Sc2GaAl3N6 (Cm) by LAK (remark: doubtful: it includes the strain energy of another functional's geometry) => energy relative to the C2/m order with 57% unlike pairs -30.18 meV/atom